amorphous Ta0.75La0.25O2.25
functional: r2SCAN+rVV10
remark: a learned potential made the glass
c_v (harmonic, 100 K): 0.133 kJ/(kg K)
c_v (harmonic, 150 K): 0.192 kJ/(kg K)
c_v (harmonic, 200 K): 0.237 kJ/(kg K)
c_v (harmonic, 250 K): 0.271 kJ/(kg K)
c_v (harmonic, 300 K): 0.296 kJ/(kg K)
c_v (harmonic, 400 K): 0.329 kJ/(kg K)

amorphous In0.61Zn0.24W0.15O1.6
functional: r2SCAN+rVV10
remark: a learned potential made the glass
high-frequency dielectric constant ε_∞: 4.46
ε_static: 18.0

amorphous In0.65Ga0.2Al0.15Ox
functional: r²SCAN
remark: a learned potential made the glass
static k value: 14.820

amorphous O-Zr (33.3 at.% Zr, balance O), barium atom occupying a zirconium site, average over sites
functional: HSE06
remark: this method missed its lab check; a learned potential made the glass; only 3 of 6 sites gave a value
vertical defect level above E_v, charge state -2 to -1: 0.22 eV
vertical trap depth below the conduction band edge for q = -2 → -1: 5.07 eV

amorphous O-Te (33.3 at.% Te, balance O), germanium atom occupying a tellurium site, average over sites
functional: r²SCAN
remark: the same calculation in HSE06 failed its lab check; a learned potential made the glass
(1+/0) donor level above the valence band: 0.28 eV
(0/1-) acceptor level above the valence band: 2.54 eV
(1-/2-) double acceptor level above the valence band: 1.26 eV
(0/2-) transition level above the valence band: 1.90 eV

amorphous Zn0.53Sn0.28Ga0.19O1.38
functional: r2SCAN+rVV10
remark: a learned potential made the glass
mass density: 5.802 g cm⁻³
Young's modulus: 104.533 GPa
mean number of nearest neighbours around a cation: 4.749
bond length averaged over all bonds: 1.996 Å
energy of formation ΔE_f: -1.711 eV atom⁻¹

amorphous Hf0.59Ge0.22Ta0.19O2.1
functional: r2SCAN+rVV10
remark: a learned potential made the glass
mass density: 7.953 g cm⁻³
Young's modulus: 113.895 GPa
mean number of nearest neighbours around a cation: 5.745
bond length averaged over all bonds: 2.025 Å
energy of formation ΔE_f: -3.147 eV atom⁻¹

amorphous Ti0.58Ta0.42O2.21
functional: r2SCAN+rVV10
remark: a learned potential made the glass
mass density: 5.849 g cm⁻³
Young's modulus: 105.908 GPa
mean number of nearest neighbours around a cation: 5.731
bond length averaged over all bonds: 1.956 Å
energy of formation ΔE_f: -3.165 eV atom⁻¹

amorphous Si57Hf29Pb14 oxide
functional: r2SCAN+rVV10
remark: a learned potential made the glass; this method failed its lab check; its conductivities tend to be low
harmonic (Allen-Feldman) thermal conductivity at 600 K: 0.632 W m⁻¹ K⁻¹

amorphous Te0.45As0.4Sb0.15
functional: a learned potential
mass density: 5.534 g cm⁻³
atomic number density: 31.545 atoms/nm³
mean number of nearest neighbours per atom: 2.812

amorphous Ta0.88Si0.12O2.44
functional: r2SCAN+rVV10
remark: a learned potential made the glass
mass density: 6.82 g cm⁻³

amorphous Si0.59Zn0.26B0.15O1.67
functional: r2SCAN with HSE06's shift
remark: a learned potential made the glass
calculated Tauc band gap: 5.137 eV
n(633 nm): 1.538

amorphous Zr91Zn9 oxide
functional: r2SCAN with HSE06's shift
remark: a learned potential made the glass
calculated Tauc band gap: 5.119 eV
n(633 nm): 2.191

amorphous Bi0.7Ta0.3O1.8
functional: r2SCAN+rVV10
remark: a learned potential made the glass
mass density: 8.480 g cm⁻³
Young's modulus: 58.266 GPa
mean number of nearest neighbours around a cation: 5.514
bond length averaged over all bonds: 2.213 Å
energy of formation ΔE_f: -1.984 eV atom⁻¹

amorphous Hf0.51Al0.34Si0.15O1.83
functional: r2SCAN+rVV10
remark: a learned potential made the glass; this method failed its lab check; its conductivities tend to be low
harmonic Allen-Feldman heat conductivity at 300 K: 0.811 W m⁻¹ K⁻¹
α(300 K): 0.334 mm²/s

amorphous hafnium silicon zirconium oxynitride (Si/(Hf+Si+Zr) = 0.24, Zr/(Hf+Si+Zr) = 0.15, N/(N+O) = 0.23)
functional: r2SCAN+rVV10
remark: a learned potential made the glass
c_v (harmonic, 100 K): 0.129 kJ/(kg K)
c_v (harmonic, 150 K): 0.193 kJ/(kg K)
c_v (harmonic, 200 K): 0.244 kJ/(kg K)
c_v (harmonic, 250 K): 0.285 kJ/(kg K)
c_v (harmonic, 300 K): 0.316 kJ/(kg K)
c_v (harmonic, 400 K): 0.357 kJ/(kg K)

amorphous Te0.5S0.35P0.15
functional: r2SCAN+rVV10
remark: a learned potential made the glass
c_v (harmonic, 100 K): 0.207 kJ/(kg K)
c_v (harmonic, 150 K): 0.243 kJ/(kg K)
c_v (harmonic, 200 K): 0.264 kJ/(kg K)
c_v (harmonic, 250 K): 0.278 kJ/(kg K)
c_v (harmonic, 300 K): 0.287 kJ/(kg K)
c_v (harmonic, 400 K): 0.297 kJ/(kg K)

amorphous silicon aluminum oxynitride (Al/(Si+Al) = 0.33, N/(N+O) = 0.39)
functional: r2SCAN+rVV10
remark: a learned potential made the glass
average Born dynamical charge of aluminum: 2.80 e
average Born dynamical charge of nitrogen: -2.19 e
average Born dynamical charge of oxygen: -1.88 e
average Born dynamical charge of silicon: 3.21 e

amorphous Sn0.67Zn0.26W0.07O1.81
functional: r2SCAN+rVV10
remark: a learned potential made the glass
high-frequency dielectric constant ε_∞: 4.21
ε_static: 13.8

amorphous Ta0.79Ti0.21O2.4
functional: r2SCAN+rVV10
remark: a learned potential made the glass
mass density: 6.844 g cm⁻³
Young's modulus: 95.869 GPa
mean number of nearest neighbours around a cation: 5.587
bond length averaged over all bonds: 1.949 Å
energy of formation ΔE_f: -3.067 eV atom⁻¹

amorphous Se0.86P0.14
functional: r²SCAN
remark: a learned potential made the glass
static k value: 9.194

Ta0.62Cu0.38 glass
functional: r²SCAN
remark: a learned potential made the glass; some cells are partly ordered
c_v (harmonic, 500 K): 0.180 kJ/(kg K)
c_v (harmonic, 600 K): 0.181 kJ/(kg K)

amorphous S0.73Ge0.27
functional: r2SCAN+rVV10
remark: a learned potential made the glass
mass density: 2.47 g cm⁻³

amorphous Ti0.85Zr0.15Ox
functional: r2SCAN+rVV10
remark: a learned potential made the glass
mass density: 4.22 g cm⁻³